Relaxed structures from a DFT study of these cases:
- an N vacancy with added 2 F near the interface of Si2N2O on Si(001)
- an N vacancy near the interface of Si2N2O on Si(001)

They can include metastable forms and reference structures, such as a clean host or a free molecule. Learned potentials proposed many of the starting structures, and made any amorphous part.

A periodic cell (F2H8N49O25Si161, charge +3), relaxed in HSE06:
245
Lattice="11.5491 0 0 0 11.5491 0 -0.0578 0.2343 28.0609" pbc="T T T"
O 7.321 7.49 0.102
N 11.357 0.213 0.176
N 3.545 3.256 0.368
Si 6.567 11.485 0.707
Si 9.531 3.924 0.756
Si 1.415 0.27 0.905
Si 5.854 7.622 0.858
Si 1.361 7.693 0.896
Si 9.738 0.091 1.008
Si 5.125 3.674 0.959
Si 10.48 7.789 1.006
Si 2.129 3.96 1.166
Si 1.908 9.745 2.026
Si 5.852 1.797 2.137
Si 9.63 5.869 2.11
Si 5.961 9.632 2.096
Si 5.582 5.704 2.197
Si 9.567 2.058 2.263
Si 9.774 9.661 2.26
Si 1.706 2.028 2.423
Si 1.936 5.934 2.37
Si 3.903 9.746 3.37
Si 3.838 1.9 3.497
Si 7.644 5.809 3.452
Si 7.664 1.984 3.606
Si 11.488 5.755 3.605
Si 7.793 9.605 3.561
Si 0.113 9.722 3.612
Si 3.833 5.919 3.701
Si 11.393 2.027 3.753
Si 3.849 3.87 4.87
Si 7.684 3.936 4.9
Si 0.002 7.75 4.912
Si 7.69 7.699 4.91
Si 3.873 7.894 4.906
Si 3.843 11.575 4.886
Si 7.716 11.566 4.906
Si 11.533 0.053 5.007
Si 11.494 3.934 5.056
Si 5.756 3.932 6.249
Si 1.942 0.062 6.292
Si 1.947 3.891 6.267
Si 9.553 3.934 6.334
Si 9.618 7.747 6.281
Si 1.938 7.784 6.262
Si 5.772 7.799 6.285
Si 5.773 11.597 6.25
Si 9.596 11.581 6.324
Si 1.936 1.993 7.637
Si 5.77 2 7.598
Si 9.588 1.986 7.647
Si 1.956 5.83 7.596
Si 5.74 5.847 7.622
Si 1.914 9.691 7.647
Si 9.599 5.848 7.673
Si 5.767 9.709 7.656
Si 9.592 9.666 7.676
Si -0.01 2.003 8.965
Si 3.856 2.02 8.979
Si 7.666 1.997 8.998
Si 0.026 5.812 8.955
Si 3.831 5.825 9.002
Si 7.658 5.859 9.001
Si -0.002 9.687 9.007
Si 3.837 9.713 9.016
Si 7.666 9.707 9.034
Si -0.006 0.1 10.326
Si 0.025 7.72 10.311
Si 3.837 7.754 10.331
Si 3.837 0.128 10.354
Si 7.643 0.098 10.38
Si 0.007 3.909 10.353
Si 3.828 3.909 10.39
Si 7.666 3.926 10.354
Si 7.658 7.77 10.365
Si 9.645 7.738 11.636
Si 1.909 0.186 11.703
Si 5.756 3.909 11.741
Si 9.616 3.907 11.692
Si 1.927 7.765 11.695
Si 5.728 7.754 11.712
Si 9.614 11.617 11.655
Si 5.719 0.142 11.764
Si 1.894 3.9 11.776
Si 9.66 9.664 12.948
Si 1.895 9.763 12.933
Si 9.583 1.971 13.029
Si 9.567 5.839 13.036
Si 5.671 9.704 13.003
Si 5.784 5.826 13.083
Si 1.965 5.856 13.094
Si 1.884 2.026 13.237
Si 5.734 2.063 13.203
Si 7.682 9.577 14.155
Si 0.034 9.838 14.317
Si -0.012 5.979 14.382
Si 3.716 9.781 14.352
Si 7.744 1.947 14.474
Si 11.398 1.938 14.533
Si 3.896 5.836 14.49
Si 7.692 5.771 14.469
Si 3.83 2.097 14.654
Si 11.139 4.051 15.582
Si 7.687 11.391 15.551
Si 7.596 7.785 15.654
Si 3.788 7.85 15.681
Si 11.435 7.996 15.692
Si 7.888 3.866 15.884
Si 3.846 11.588 15.856
Si 11.383 11.523 15.963
Si 3.944 4.103 16.112
F 1.693 2.206 16.623
Si 1.798 7.355 16.84
Si 5.862 10.777 16.835
Si 9.476 8.213 16.937
Si 1.858 0.631 17.041
Si 5.691 8.293 16.972
Si 5.971 3.664 17.235
Si 9.32 11.136 17.195
Si 9.763 4.393 17.408
O 9.203 1.015 18.033
N 1.679 6.176 18.073
N 9.058 9.585 18.059
Si 2.875 4.864 18.243
F 1.965 9.524 18.233
N 5.966 2.22 18.332
H 10.134 3.278 18.303
O 5.474 7.406 18.345
Si 9.732 6.579 18.491
N 6.257 4.72 18.628
Si 6.111 0.497 18.723
N 2.061 0.79 18.741
O 2.159 3.524 18.833
N 8.242 7.135 19.152
Si 5.495 6.099 19.308
Si 8.771 1.496 19.513
N 3.876 5.544 19.543
Si 8.283 8.846 19.498
N 4.832 11.066 19.503
Si 6.505 3.311 19.568
N 10.985 7.043 19.647
Si 1.062 6.564 19.718
Si 3.314 0.165 19.794
Si 1.959 2.216 19.761
Si 1.603 9.434 19.809
N 7.427 0.496 19.893
N 8.129 3.044 19.988
H 7.922 6.666 19.993
O 6.815 9.375 19.963
O 0.026 9.641 19.971
N 2.04 7.899 20.346
O 10.063 1.237 20.457
N 3.383 1.646 20.592
Si 10.803 8.4 20.735
Si 5.484 9.969 20.724
N 2.513 10.524 20.711
N 1.372 5.312 20.758
O 6.119 6.431 20.806
O 5.622 3.248 20.931
N 0.782 2.556 21.008
N 9.207 8.83 20.952
Si 3.083 5.434 21.061
N 4.691 8.588 21.429
Si 4.227 2.712 21.542
Si 7.419 0.352 21.602
Si 10.796 2.121 21.611
Si 8.357 3.285 21.703
O 9.967 3.527 21.793
N 3.101 3.907 21.77
Si 1.35 3.967 21.823
Si 3.054 8.092 21.797
N 5.906 11.179 21.935
Si 5.851 7.426 22.107
H 7.626 4.455 22.165
O 11.472 8.184 22.192
N 3.159 6.507 22.382
Si 2.338 10.695 22.394
N 8.601 10.987 22.379
N 7.941 1.784 22.508
Si 8.634 9.298 22.498
N 7.13 8.448 22.729
O 1.015 11.474 22.807
N 2.481 9.14 23.009
N 4.875 2.086 23.124
O 3.513 11.539 23.066
Si 5.06 0.249 23.234
N 10.677 1.444 23.216
H 5.793 2.517 23.28
Si 9.067 0.737 23.428
N 0.781 4.317 23.399
N 5.386 6.365 23.468
H 6.827 8.62 23.687
Si 11.043 8.066 23.763
Si 0.74 1.119 23.886
N 2.08 2.219 23.939
Si 3.773 5.961 23.936
O 7.924 6.059 23.879
N 9.697 9.145 23.913
N 10.476 6.5 23.964
Si 3.693 2.599 24.368
N 3.454 4.32 24.442
Si 11.251 5.088 24.373
Si 6.513 5.979 24.642
Si 2.115 9.284 24.682
Si 1.799 3.832 24.771
H 6.572 11.074 24.75
N 5.647 11.5 24.761
Si 9.166 5.938 24.86
N 0.8 8.145 24.882
H 1.611 10.612 24.86
N 8.499 11.591 24.947
N 9.846 4.354 25.031
O 6.545 4.49 25.274
N 3.195 6.833 25.311
Si 9.205 10.052 25.302
O 0.56 0.705 25.436
N 0.823 5.341 25.739
Si 1.518 6.903 25.833
O 6.421 7.158 25.758
O 3.325 9.325 25.807
N 4.119 1.986 25.919
Si 5.486 0.997 26.108
O 8.075 9.205 26.113
N 6.897 1.998 26.199
N 9.824 1.755 26.347
O 8.88 6.689 26.263
O 10.418 10.504 26.277
Si 8.289 1.017 26.437
N 1.664 3.153 26.382
Si 9.774 3.45 26.475
Si 10.998 0.481 26.562
Si 7.677 7.727 26.618
Si 3.514 7.935 26.639
Si 6.905 3.661 26.651
Si 2.964 2.354 27.179
Si 0.846 4.343 27.298
N 8.4 3.906 27.404
N 1.97 7.535 27.372
O 5.492 11.674 27.47
O 5.798 4.248 27.621
N 10.809 4.032 27.696
O 4.677 7.989 27.718
H 10.01 8.156 27.656
O 2.455 0.929 27.802
N 8.169 0.297 28.037

A periodic cell (F2H8N49O25Si161, charge +2, net moment 1 μB), relaxed in HSE06:
245
Lattice="11.5491 0 0 0 11.5491 0 -0.0578 0.2343 28.0609" pbc="T T T"
O 7.319 7.489 0.101
N 11.358 0.211 0.174
N 3.546 3.257 0.364
Si 6.566 11.484 0.706
Si 9.533 3.924 0.758
Si 1.415 0.27 0.904
Si 5.852 7.62 0.859
Si 1.361 7.692 0.895
Si 9.739 0.091 1.008
Si 5.125 3.674 0.96
Si 10.481 7.789 1.007
Si 2.13 3.96 1.163
Si 1.909 9.745 2.026
Si 5.852 1.797 2.138
Si 9.632 5.869 2.113
Si 5.96 9.632 2.096
Si 5.582 5.703 2.2
Si 9.569 2.058 2.263
Si 9.774 9.662 2.262
Si 1.706 2.03 2.421
Si 1.936 5.934 2.37
Si 3.903 9.747 3.372
Si 3.837 1.903 3.498
Si 7.644 5.81 3.455
Si 7.665 1.986 3.606
Si 11.49 5.756 3.609
Si 7.792 9.607 3.563
Si 0.114 9.724 3.614
Si 3.832 5.92 3.703
Si 11.394 2.028 3.755
Si 3.848 3.872 4.873
Si 7.685 3.937 4.903
Si 7.691 7.701 4.912
Si 0.003 7.752 4.916
Si 3.873 7.896 4.909
Si 3.841 11.579 4.886
Si 7.716 11.568 4.908
Si 11.534 0.055 5.01
Si 11.495 3.935 5.059
Si 5.772 0.054 6.25
Si 1.943 0.066 6.296
Si 1.947 3.893 6.273
Si 5.756 3.934 6.252
Si 9.554 3.935 6.339
Si 9.618 7.749 6.286
Si 1.939 7.787 6.269
Si 5.773 7.801 6.288
Si 9.596 11.584 6.327
Si 1.936 1.995 7.645
Si 5.771 2.003 7.603
Si 1.957 5.832 7.603
Si 5.742 5.849 7.627
Si 9.59 1.988 7.654
Si 9.601 5.849 7.679
Si 1.914 9.695 7.654
Si 5.766 9.717 7.652
Si 9.591 9.67 7.679
Si -0.009 2.008 8.976
Si 3.858 2.025 8.986
Si 7.667 2.002 9.004
Si 0.026 5.813 8.964
Si 3.834 5.827 9.008
Si 7.66 5.859 9.007
Si -0.004 9.693 9.012
Si 3.841 9.718 9.019
Si 7.66 9.717 9.032
Si -0.008 0.104 10.338
Si 0.02 7.726 10.313
Si 3.838 7.76 10.333
Si 3.841 0.132 10.36
Si 7.648 0.103 10.386
Si 0.009 3.913 10.367
Si 3.827 3.913 10.401
Si 7.675 3.927 10.365
Si 7.654 7.781 10.359
Si 9.632 7.743 11.629
Si 1.913 0.193 11.708
Si 5.76 3.908 11.746
Si 9.619 3.917 11.71
Si 5.731 7.748 11.714
Si 1.927 7.767 11.692
Si 9.612 11.638 11.673
Si 5.724 0.146 11.771
Si 1.898 3.906 11.792
Si 9.662 9.67 12.943
Si 1.894 9.766 12.93
Si 9.583 5.864 13.038
Si 5.677 9.701 13.001
Si 9.616 1.983 13.061
Si 5.792 5.821 13.095
Si 1.945 5.874 13.104
Si 5.748 2.065 13.216
Si 1.88 2.023 13.251
Si 7.687 9.575 14.157
Si 0.034 9.85 14.317
Si 3.72 9.765 14.346
Si 11.515 5.956 14.38
Si 7.759 1.967 14.486
Si 3.89 5.824 14.481
Si 7.707 5.757 14.475
Si 11.415 2.011 14.567
Si 3.833 2.09 14.653
Si 7.698 11.397 15.544
Si 7.601 7.778 15.65
Si 11.446 4.091 15.735
Si 3.783 7.833 15.677
Si 11.429 7.992 15.665
Si 3.862 11.569 15.85
Si 7.902 3.868 15.924
Si 11.393 11.549 15.947
Si 3.928 4.097 16.114
F 1.784 2.157 16.634
Si 1.778 7.328 16.816
Si 5.876 10.766 16.827
Si 9.484 8.215 16.931
Si 1.877 0.584 17.046
Si 5.691 8.283 16.963
Si 5.965 3.665 17.213
Si 9.334 11.14 17.184
Si 9.8 4.391 17.356
O 9.205 1.017 18.028
N 1.674 6.179 18.078
N 9.064 9.591 18.055
Si 2.859 4.856 18.226
F 1.976 9.536 18.243
N 5.958 2.215 18.329
O 5.469 7.406 18.346
H 10.108 3.347 18.36
Si 9.731 6.563 18.467
N 6.246 4.717 18.623
Si 6.11 0.495 18.711
N 2.058 0.767 18.752
O 2.155 3.517 18.843
N 8.245 7.137 19.139
Si 5.484 6.092 19.299
Si 8.767 1.501 19.502
N 3.864 5.539 19.538
Si 8.287 8.844 19.484
N 4.834 11.063 19.501
Si 6.495 3.309 19.556
N 10.982 7.048 19.639
Si 1.055 6.563 19.71
Si 1.953 2.203 19.755
Si 1.607 9.434 19.811
Si 3.316 11.707 19.799
N 7.427 0.492 19.887
N 8.116 3.04 19.992
H 7.917 6.662 19.973
O 6.819 9.371 19.965
O 0.031 9.649 19.982
N 2.036 7.898 20.35
O 10.052 1.236 20.459
N 3.376 1.639 20.6
Si 10.803 8.398 20.725
Si 5.485 9.966 20.716
N 2.525 10.513 20.723
N 1.364 5.315 20.76
O 6.11 6.425 20.802
O 5.616 3.249 20.927
N 9.208 8.83 20.946
N 0.777 2.55 21.01
Si 3.076 5.432 21.052
N 4.691 8.587 21.43
Si 4.221 2.714 21.534
Si 7.417 0.35 21.593
Si 10.789 2.121 21.607
Si 8.348 3.281 21.698
O 9.958 3.524 21.799
N 3.095 3.907 21.772
Si 1.344 3.966 21.814
Si 3.052 8.091 21.793
N 5.904 11.176 21.932
Si 5.849 7.422 22.097
H 7.618 4.447 22.171
O 11.468 8.181 22.189
N 3.157 6.505 22.379
Si 2.343 10.691 22.399
N 8.594 10.983 22.38
N 7.935 1.78 22.51
Si 8.633 9.293 22.488
N 7.131 8.44 22.724
O 1.017 11.467 22.81
N 2.483 9.134 23.014
N 4.872 2.086 23.118
O 3.514 11.532 23.085
Si 5.062 0.249 23.23
N 10.674 1.439 23.214
H 5.791 2.517 23.269
Si 9.062 0.735 23.422
N 0.779 4.312 23.398
N 5.384 6.363 23.466
H 6.823 8.619 23.68
Si 11.041 8.064 23.757
Si 0.737 1.116 23.881
N 2.078 2.215 23.941
Si 3.77 5.958 23.929
O 7.923 6.058 23.881
N 9.695 9.142 23.911
N 10.475 6.497 23.965
Si 3.693 2.596 24.362
N 3.452 4.317 24.442
Si 11.25 5.084 24.37
Si 6.511 5.979 24.639
Si 2.114 9.279 24.683
H 6.591 11.1 24.738
Si 1.798 3.826 24.765
N 5.657 11.505 24.756
Si 9.166 5.936 24.86
N 0.796 8.142 24.882
H 1.608 10.606 24.866
N 8.499 11.59 24.948
N 9.845 4.353 25.033
O 6.546 4.492 25.276
N 3.192 6.829 25.309
Si 9.204 10.05 25.298
O 0.557 0.704 25.434
N 0.819 5.34 25.738
Si 1.516 6.9 25.831
O 6.42 7.157 25.758
O 3.323 9.321 25.81
N 4.12 1.986 25.916
Si 5.487 0.998 26.104
O 8.077 9.204 26.114
N 6.898 2 26.201
N 9.823 1.754 26.35
O 8.88 6.687 26.265
O 10.417 10.502 26.276
Si 8.29 1.015 26.436
N 1.663 3.151 26.381
Si 9.774 3.449 26.476
Si 10.997 0.479 26.56
Si 7.676 7.726 26.616
Si 3.512 7.929 26.638
Si 6.906 3.662 26.652
Si 2.965 2.354 27.175
Si 0.846 4.343 27.295
N 8.401 3.906 27.406
N 1.968 7.53 27.372
O 5.493 11.674 27.467
O 5.8 4.25 27.622
N 10.81 4.031 27.697
O 4.675 7.982 27.719
H 10.01 8.155 27.658
O 2.456 0.929 27.801
N 8.169 0.296 28.037

A periodic cell (F2H8N49O25Si161, charge +1), relaxed in HSE06:
245
Lattice="11.5491 0 0 0 11.5491 0 -0.0578 0.2343 28.0609" pbc="T T T"
O 7.328 7.49 0.107
N 11.36 0.209 0.174
N 3.548 3.261 0.366
Si 6.569 11.484 0.709
Si 9.534 3.923 0.762
Si 1.415 0.272 0.907
Si 5.859 7.621 0.862
Si 1.358 7.694 0.898
Si 9.74 0.091 1.008
Si 5.127 3.677 0.96
Si 10.479 7.79 1.008
Si 2.131 3.966 1.164
Si 1.904 9.747 2.025
Si 5.85 1.8 2.135
Si 9.629 5.871 2.114
Si 5.959 9.633 2.097
Si 5.581 5.706 2.202
Si 9.566 2.059 2.263
Si 9.772 9.663 2.26
Si 1.7 2.037 2.418
Si 1.932 5.938 2.374
Si 3.897 9.749 3.366
Si 3.83 1.912 3.49
Si 7.642 5.816 3.457
Si 7.661 1.992 3.602
Si 11.485 5.762 3.612
Si 7.79 9.612 3.56
Si 0.11 9.727 3.612
Si 3.829 5.928 3.705
Si 11.39 2.036 3.753
Si 3.84 3.878 4.871
Si 7.678 3.941 4.902
Si 7.686 7.709 4.912
Si -0.004 7.759 4.917
Si 3.867 7.905 4.91
Si 3.826 11.585 4.869
Si 7.708 11.575 4.899
Si 11.527 0.06 5.002
Si 11.485 3.939 5.062
Si 5.753 0.065 6.223
Si 5.747 3.942 6.249
Si 1.933 0.074 6.285
Si 1.939 3.9 6.272
Si 9.543 3.938 6.341
Si 1.932 7.798 6.269
Si 5.768 7.818 6.288
Si 9.61 7.76 6.286
Si 9.588 11.59 6.314
Si 1.923 1.997 7.639
Si 5.749 2 7.585
Si 9.576 1.984 7.648
Si 1.946 5.842 7.599
Si 5.731 5.862 7.617
Si 1.904 9.711 7.65
Si 5.753 9.748 7.638
Si 9.587 5.858 7.674
Si 9.579 9.686 7.675
Si 3.844 2.029 8.979
Si 7.641 1.984 8.98
Si 11.526 2.008 8.97
Si 0.012 5.825 8.956
Si 3.825 5.842 9
Si 7.644 5.873 8.998
Si -0.016 9.713 9.007
Si 3.834 9.739 9.01
Si 7.643 9.759 9.019
Si -0.011 3.918 10.348
Si 7.64 3.907 10.315
Si -0.001 7.745 10.298
Si 3.824 7.782 10.317
Si 7.609 7.823 10.32
Si -0.012 0.116 10.351
Si 3.835 0.144 10.366
Si 7.652 0.121 10.419
Si 3.812 3.922 10.383
Si 9.57 3.905 11.648
Si 9.58 7.807 11.569
Si 9.629 0.13 11.721
Si 1.911 0.206 11.722
Si 5.75 3.893 11.718
Si 1.912 7.794 11.669
Si 5.707 7.757 11.707
Si 5.71 0.135 11.791
Si 1.882 3.927 11.768
Si 9.431 5.886 12.873
Si 1.874 9.777 12.942
Si 5.632 9.686 13.031
Si 9.656 9.686 12.964
Si 9.672 2.052 13.109
Si 5.749 5.803 13.056
Si 1.887 5.9 13.062
Si 1.91 2.057 13.242
Si 5.761 2.067 13.215
Si 11.321 6.081 14.131
Si 7.663 9.573 14.159
Si 3.862 5.809 14.434
Si 7.66 5.773 14.435
Si 3.669 9.685 14.398
Si 0.029 9.868 14.355
Si 7.778 1.981 14.487
Si 11.512 2.185 14.626
Si 3.852 2.088 14.659
Si 7.68 11.4 15.543
Si 11.375 7.936 15.61
Si 0.118 4.465 15.694
Si 3.58 7.709 15.718
Si 7.525 7.774 15.65
Si 3.838 11.551 15.84
Si 7.957 3.903 15.9
Si 11.399 11.626 15.94
Si 3.957 4.099 16.115
Si 1.51 6.566 16.543
F 1.8 2.18 16.683
Si 5.846 10.736 16.813
Si 5.56 8.224 16.93
Si 9.441 8.21 16.895
Si 1.88 0.594 17.066
Si 6.013 3.674 17.197
Si 9.337 11.15 17.169
Si 9.911 4.478 17.277
O 9.209 1.026 18.025
N 9.054 9.6 18.037
H 10.241 3.388 18.232
N 1.652 6.037 18.183
N 5.991 2.205 18.31
Si 2.885 4.812 18.294
F 2.034 9.566 18.25
O 5.467 7.389 18.358
Si 9.744 6.587 18.461
N 6.257 4.708 18.629
Si 6.121 0.48 18.692
N 2.067 0.741 18.779
O 2.226 3.456 18.908
N 8.257 7.141 19.149
Si 5.496 6.081 19.313
Si 8.774 1.495 19.499
Si 6.508 3.294 19.546
Si 8.299 8.849 19.473
N 4.851 11.05 19.502
N 3.892 5.512 19.591
N 10.994 7.04 19.649
Si 1.065 6.529 19.727
Si 1.968 2.155 19.8
Si 1.642 9.403 19.787
Si 3.33 11.675 19.81
N 7.433 0.487 19.885
N 8.134 3.038 19.984
H 7.946 6.673 19.994
O 6.835 9.365 19.982
O 0.067 9.638 19.974
N 2.05 7.872 20.363
O 10.057 1.229 20.463
N 3.381 1.586 20.653
Si 10.826 8.399 20.715
Si 5.494 9.954 20.717
N 2.552 10.475 20.733
N 1.368 5.303 20.821
O 6.135 6.417 20.814
O 5.628 3.209 20.92
N 9.232 8.848 20.935
N 0.789 2.523 21.042
Si 3.082 5.417 21.088
N 4.704 8.577 21.443
Si 4.234 2.69 21.541
Si 7.419 0.343 21.588
Si 10.793 2.108 21.614
Si 8.357 3.275 21.691
O 9.966 3.513 21.809
Si 1.358 3.944 21.837
N 3.111 3.884 21.801
Si 3.06 8.079 21.797
N 5.91 11.167 21.938
Si 5.865 7.415 22.101
H 7.625 4.44 22.166
O 11.475 8.181 22.192
N 3.167 6.499 22.407
Si 2.357 10.674 22.401
N 8.595 10.979 22.385
N 7.94 1.776 22.508
Si 8.648 9.289 22.477
N 7.154 8.425 22.728
O 1.032 11.457 22.812
N 2.491 9.121 23.026
N 4.888 2.071 23.131
O 3.522 11.506 23.114
Si 5.069 0.233 23.237
N 10.679 1.423 23.221
H 5.811 2.495 23.278
Si 9.064 0.729 23.421
N 0.783 4.285 23.424
N 5.397 6.357 23.478
H 6.86 8.597 23.688
Si 11.053 8.059 23.755
Si 0.747 1.104 23.881
Si 3.782 5.953 23.944
O 7.936 6.051 23.891
N 9.705 9.138 23.911
N 2.093 2.198 23.957
N 10.489 6.49 23.971
Si 3.707 2.589 24.366
Si 11.262 5.077 24.384
N 3.461 4.309 24.463
Si 6.523 5.969 24.645
Si 2.12 9.274 24.687
H 6.606 11.1 24.748
Si 1.809 3.807 24.776
N 5.667 11.495 24.766
Si 9.18 5.934 24.867
N 0.802 8.136 24.89
H 1.606 10.596 24.876
N 9.853 4.349 25.044
N 8.504 11.585 24.951
O 6.555 4.48 25.279
N 3.202 6.822 25.327
Si 9.21 10.043 25.294
O 0.561 0.698 25.437
N 0.822 5.342 25.757
Si 1.522 6.898 25.84
O 6.432 7.142 25.771
O 3.327 9.32 25.819
N 4.127 1.981 25.926
Si 5.491 0.99 26.108
O 8.083 9.198 26.115
N 6.901 1.993 26.208
O 8.894 6.684 26.273
O 10.418 10.498 26.279
Si 8.293 1.008 26.437
N 9.825 1.75 26.355
N 1.661 3.143 26.392
Si 9.778 3.445 26.484
Si 10.999 0.474 26.559
Si 7.686 7.72 26.622
Si 3.516 7.929 26.645
Si 6.91 3.656 26.656
Si 2.969 2.352 27.18
Si 0.847 4.343 27.3
N 8.403 3.903 27.411
N 1.973 7.533 27.381
O 5.495 11.667 27.472
O 5.805 4.252 27.623
N 10.812 4.025 27.706
O 4.683 7.985 27.723
H 10.009 8.159 27.659
O 2.463 0.928 27.81
N 8.171 0.292 28.039

A periodic cell (F2H8N49O25Si161, charge +1, net moment 2 μB), relaxed in HSE06:
245
Lattice="11.5491 0 0 0 11.5491 0 -0.0578 0.2343 28.0609" pbc="T T T"
O 7.32 7.489 0.1
N 11.36 0.208 0.173
N 3.547 3.256 0.363
Si 6.567 11.483 0.705
Si 9.535 3.921 0.76
Si 1.418 0.268 0.903
Si 5.853 7.617 0.858
Si 1.362 7.688 0.894
Si 9.741 0.087 1.008
Si 5.126 3.671 0.962
Si 10.482 7.785 1.008
Si 2.131 3.958 1.162
Si 1.909 9.742 2.024
Si 5.853 1.794 2.139
Si 9.633 5.865 2.115
Si 5.96 9.629 2.095
Si 5.583 5.701 2.201
Si 9.57 2.054 2.264
Si 9.775 9.658 2.261
Si 1.706 2.028 2.42
Si 1.937 5.931 2.37
Si 3.902 9.742 3.371
Si 3.836 1.9 3.498
Si 7.645 5.806 3.457
Si 7.665 1.982 3.607
Si 11.491 5.753 3.61
Si 7.792 9.603 3.562
Si 0.115 9.719 3.613
Si 3.832 5.917 3.704
Si 11.396 2.025 3.755
Si 3.847 3.869 4.874
Si 7.685 3.933 4.906
Si 0.003 7.749 4.918
Si 7.691 7.698 4.914
Si 3.872 7.891 4.91
Si 3.838 11.573 4.884
Si 7.715 11.564 4.908
Si 11.535 0.05 5.008
Si 11.495 3.931 5.06
Si 5.767 11.596 6.246
Si 1.942 0.06 6.297
Si 1.947 3.889 6.276
Si 5.755 3.93 6.253
Si 9.555 3.931 6.341
Si 9.619 7.745 6.288
Si 1.938 7.782 6.272
Si 5.771 7.796 6.289
Si 9.598 11.578 6.325
Si 1.935 1.989 7.646
Si 5.764 1.995 7.598
Si 1.956 5.828 7.608
Si 5.74 5.844 7.629
Si 9.593 1.981 7.652
Si 9.601 5.845 7.681
Si 1.912 9.691 7.658
Si 5.763 9.712 7.652
Si 9.591 9.667 7.681
Si -0.008 2.004 8.98
Si 3.855 2.021 8.99
Si 7.663 1.988 8.989
Si 0.025 5.81 8.97
Si 3.833 5.824 9.013
Si 7.659 5.853 9.007
Si -0.005 9.688 9.017
Si 3.84 9.712 9.023
Si 7.658 9.71 9.03
Si -0.006 0.099 10.344
Si 7.668 3.906 10.348
Si 0.019 7.723 10.322
Si 3.836 7.756 10.341
Si 3.838 0.128 10.363
Si 7.647 0.097 10.382
Si 0.009 3.909 10.373
Si 3.821 3.909 10.406
Si 7.654 7.776 10.358
Si 9.626 7.726 11.633
Si 1.914 0.189 11.718
Si 5.764 3.901 11.737
Si 9.602 3.897 11.693
Si 5.733 7.74 11.715
Si 1.926 7.763 11.704
Si 9.608 11.625 11.672
Si 5.725 0.141 11.77
Si 1.897 3.921 11.806
Si 9.666 9.658 12.945
Si 1.899 9.764 12.945
Si 9.571 5.831 13.02
Si 5.677 9.697 12.999
Si 9.613 1.972 13.057
Si 5.785 5.806 13.087
Si 1.937 5.883 13.135
Si 5.744 2.062 13.213
Si 1.879 2.027 13.253
Si 7.688 9.569 14.156
Si 0.032 9.831 14.327
Si 11.48 5.975 14.373
Si 3.733 9.758 14.359
Si 7.757 1.968 14.483
Si 7.701 5.758 14.461
Si 3.9 5.87 14.491
Si 11.411 2.01 14.568
Si 3.832 2.103 14.66
Si 7.702 11.397 15.539
Si 11.431 4.096 15.714
Si 3.776 7.849 15.712
Si 7.604 7.775 15.653
Si 11.44 7.967 15.662
Si 3.866 11.575 15.85
Si 7.895 3.874 15.918
Si 11.401 11.543 15.945
Si 3.918 4.123 16.109
F 1.782 2.155 16.646
Si 1.772 7.109 16.659
Si 5.883 10.764 16.825
Si 9.497 8.23 16.911
Si 5.693 8.289 16.953
Si 1.88 0.58 17.052
Si 5.955 3.671 17.204
Si 9.341 11.14 17.179
Si 9.795 4.398 17.343
O 9.207 1.018 18.028
N 1.649 6.12 18.092
N 9.066 9.597 18.055
Si 2.842 4.845 18.226
N 5.957 2.218 18.328
O 5.483 7.414 18.346
F 2.013 9.635 18.264
H 10.092 3.355 18.353
Si 9.739 6.576 18.45
N 6.247 4.72 18.618
Si 6.112 0.499 18.703
N 2.061 0.766 18.763
O 2.178 3.497 18.865
N 8.253 7.14 19.136
Si 5.481 6.096 19.29
Si 8.767 1.504 19.497
Si 6.494 3.314 19.549
N 3.867 5.536 19.536
Si 8.293 8.845 19.476
N 4.839 11.066 19.501
N 10.987 7.049 19.635
Si 1.064 6.561 19.683
Si 1.957 2.191 19.767
Si 1.62 9.441 19.797
Si 3.319 11.7 19.802
N 7.427 0.497 19.887
N 8.114 3.042 19.993
H 7.931 6.662 19.97
O 6.829 9.374 19.976
O 0.043 9.653 19.988
N 2.042 7.901 20.338
O 10.048 1.242 20.464
N 3.373 1.624 20.623
Si 10.814 8.396 20.715
Si 5.487 9.967 20.709
N 2.536 10.509 20.736
N 1.362 5.324 20.767
O 6.11 6.423 20.799
O 5.617 3.247 20.925
N 9.218 8.833 20.942
N 0.778 2.55 21.02
Si 3.076 5.435 21.045
N 4.695 8.591 21.43
Si 4.22 2.716 21.53
Si 7.415 0.35 21.588
Si 10.789 2.125 21.608
Si 8.344 3.28 21.696
O 9.954 3.525 21.808
N 3.096 3.911 21.775
Si 1.344 3.975 21.808
Si 3.051 8.094 21.779
N 5.903 11.176 21.932
Si 5.851 7.423 22.088
H 7.614 4.444 22.175
O 11.471 8.177 22.188
N 3.161 6.509 22.375
Si 2.35 10.689 22.404
N 8.591 10.982 22.382
N 7.933 1.78 22.512
Si 8.636 9.291 22.479
N 7.137 8.434 22.722
O 1.022 11.464 22.817
N 2.486 9.13 23.016
N 4.874 2.087 23.118
O 3.515 11.524 23.112
Si 5.064 0.25 23.229
N 10.674 1.438 23.216
H 5.794 2.516 23.266
Si 9.062 0.735 23.418
N 0.781 4.311 23.4
N 5.387 6.363 23.465
H 6.828 8.618 23.676
Si 11.044 8.063 23.751
Si 0.738 1.116 23.879
N 2.081 2.212 23.947
Si 3.771 5.96 23.919
O 7.926 6.055 23.885
N 9.697 9.142 23.908
N 10.477 6.496 23.969
Si 3.696 2.596 24.358
N 3.455 4.318 24.445
Si 11.253 5.083 24.371
Si 6.511 5.978 24.637
Si 2.116 9.275 24.68
H 6.611 11.123 24.73
Si 1.801 3.822 24.762
N 5.668 11.509 24.754
Si 9.169 5.935 24.862
N 0.796 8.139 24.883
H 1.604 10.598 24.872
N 8.503 11.59 24.948
N 9.847 4.351 25.037
O 6.548 4.492 25.28
N 3.193 6.827 25.307
Si 9.207 10.047 25.293
O 0.558 0.705 25.435
N 0.817 5.341 25.744
Si 1.516 6.899 25.828
O 6.422 7.155 25.759
O 3.324 9.319 25.812
N 4.124 1.986 25.916
Si 5.49 0.998 26.101
O 8.081 9.203 26.115
N 6.902 2 26.204
O 8.881 6.684 26.267
O 10.418 10.5 26.276
Si 8.292 1.013 26.436
N 9.825 1.753 26.355
N 1.665 3.151 26.381
Si 9.776 3.448 26.478
Si 10.998 0.476 26.559
Si 7.678 7.725 26.615
Si 3.512 7.926 26.635
Si 6.909 3.662 26.653
Si 2.967 2.354 27.172
Si 0.848 4.344 27.294
N 8.403 3.906 27.408
N 1.97 7.527 27.371
O 5.495 11.674 27.465
O 5.804 4.248 27.626
N 10.812 4.028 27.7
O 4.675 7.977 27.718
H 10.012 8.15 27.658
O 2.458 0.929 27.8
N 8.17 0.293 28.037
